First-principles data

r²SCAN gives monoclinic LaCuS3 in P2_1 a formation energy of -1.3 eV/atom.
r²SCAN predicts that trigonal MnCo4Ge6 in P-3m1 (spin polarisation off) has a formation energy of 0.2 eV/atom.
r²SCAN predicts that orthorhombic RbAu2In5 in Immm has a formation energy of -0.3 eV/atom.
r²SCAN gives C15 ZrW2 a formation energy of -0.1 eV/atom.
r2SCAN+rVV10 gives orthorhombic RbAsH2 in Pmmn a formation energy of -0.3 eV/atom.
r2SCAN+rVV10 predicts that trigonal Sc3As2Se in P-3m1 has a formation energy of -1.7 eV/atom.
r2SCAN+rVV10 gives hexagonal RbSc3Se4 in P6_3/mmc a formation energy of -1.9 eV/atom.
r²SCAN gives cubic Ga8As7P in F-43m a formation energy of -0.5 eV/atom.
HSE06+D3 gives ZrSeS2 in P21/m a formation energy of -1.3 eV/atom.
r²SCAN gives tetragonal Mg7WBe8Si16P32 in I-4 a formation energy of -0.4 eV/atom.
r²SCAN predicts that tetragonal BaAu2F8 in I-4 has a formation energy of -2.1 eV/atom.
r2SCANh predicts that triclinic YBi15O24 in P1 has a formation energy of -1.4 eV/atom.
r²SCAN gives tetragonal ThRhSi3 in I4mm a formation energy of -0.8 eV/atom.
r2SCAN+rVV10 predicts that monoclinic Al4(P2S6)3 in C2 has a formation energy of -0.6 eV/atom.
r2SCAN+U+rVV10 predicts that tetragonal TiSnO4 in I4_1md (spin polarisation off) has a formation energy of -2.6 eV/atom.
r²SCAN predicts that orthorhombic Y3Cu2Ga9 in Immm has a formation energy of -0.5 eV/atom.
r2SCAN+rVV10 predicts that Zr2Be17 in R-3m has a formation energy of -0.3 eV/atom.
r2SCAN+rVV10 gives monoclinic BaCu3Sb2 in C2/m a formation energy of -0.4 eV/atom.
r²SCAN gives Sn5Te6 in C2/m a formation energy of -0.2 eV/atom.
optB86b-vdW gives AlAsS3 in C2/m a formation energy of -0.6 eV/atom.
r2SCAN+rVV10 predicts that orthorhombic Y3AlO6 in Cmc2_1 has a formation energy of -3.8 eV/atom.
r²SCAN predicts that tetragonal Ni4Cu4Zn in I4/mmm has a formation energy of 0.0 eV/atom.
r²SCAN gives hexagonal Ag2P3O9 in P6_3/mcm a formation energy of -1.8 eV/atom.
HSE06 predicts that monoclinic Ba2Sb2O5 in P2_1/m has a formation energy of -2.1 eV/atom.
r²SCAN gives hexagonal Ti4AlSiN2 in P-6m2 a formation energy of -1.3 eV/atom.
r²SCAN gives ilmenite AgSbO3 in R-3 a formation energy of -1.1 eV/atom.
r2SCAN+rVV10 gives triclinic W11MoO36 in P1 a formation energy of -2.3 eV/atom.
r2SCAN+rVV10 predicts that rhombohedral GdLuI6 in R3 has a formation energy of -1.6 eV/atom.
r2SCAN+rVV10 gives LiTbS2 in R-3m a formation energy of -2.1 eV/atom.
r²SCAN predicts that monoclinic CuGa5Se8 in C2 has a formation energy of -0.7 eV/atom.
r²SCAN predicts that cubic ZrTi3N4 in Pm-3m has a formation energy of -1.9 eV/atom.
B3LYP gives monoclinic In8Si7O24(AsO4) in Cm a formation energy of -2.3 eV/atom.